With DFT (r2SCAN), we obtain for MnSbS2Br [C2/m] (spins alternating (001) planes) a net moment of 0.00 μB per atom.
Calculations on CaCu5-type LaCo5 with DFT-PBEsol yield a net moment of 1.15 μB per atom. Measurements on it find a saturation moment per atom of 1.18 μB (CaCu5 type, 4.2 K).